DFT results

Ta2IrB2 (space group Immm) by r2SCAN meta-GGA => DOS at the Fermi level (SOC included) 0.45 per eV per atom, cohesive energy per atom with spin-orbit coupling (SOC) 7.53 eV per atom
Au2 Ru1 Y8 (space group C2/m) by r2SCAN meta-GGA => DOS at the Fermi level (SOC included) 0.65 per eV per atom
B3 Ti1 W1 (space group Cmcm) by r2SCAN meta-GGA => DOS at the Fermi level (SOC included) 0.26 per eV per atom, cohesive energy per atom with spin-orbit coupling (SOC) 6.97 eV per atom
Dy3 Os1 (space group Pnma) by r2SCAN meta-GGA => DOS at the Fermi level (SOC included) 0.62 per eV per atom
Am1 Mn1 S3 (space group Pnma) by r2SCAN meta-GGA => DOS at the Fermi level (SOC included) 0.68 per eV per atom
La3Mg4Pt4 (space group Immm) by r2SCAN meta-GGA => DOS at the Fermi level (SOC included) 0.53 per eV per atom, cohesive energy per atom with spin-orbit coupling (SOC) 4.48 eV per atom
Ir1 Mg2 Sn2 (space group C2/m) by r2SCAN meta-GGA => DOS at the Fermi level (SOC included) 0.37 per eV per atom
Fe3 Ir8 (space group C2/m) by r2SCAN meta-GGA => DOS at the Fermi level (SOC included) 0.70 per eV per atom, cohesive energy per atom with spin-orbit coupling (SOC) 6.00 eV per atom
Sc5Rh4Pt (space group P4/mmm) by r2SCAN meta-GGA => DOS at the Fermi level (SOC included) 0.41 per eV per atom, cohesive energy per atom with spin-orbit coupling (SOC) 5.73 eV per atom
KMnHfS3 (space group Cmcm) by r2SCAN meta-GGA => DOS at the Fermi level (SOC included) 0.21 per eV per atom, cohesive energy per atom with spin-orbit coupling (SOC) 4.66 eV per atom
Ca1 Pt4 Sc3 (space group P4/mmm) by r2SCAN meta-GGA => DOS at the Fermi level (SOC included) 0.50 per eV per atom, cohesive energy per atom with spin-orbit coupling (SOC) 5.55 eV per atom
Fe1 W8 (space group I4/mmm) by r2SCAN meta-GGA => DOS at the Fermi level (SOC included) 0.33 per eV per atom, cohesive energy per atom with spin-orbit coupling (SOC) 7.17 eV per atom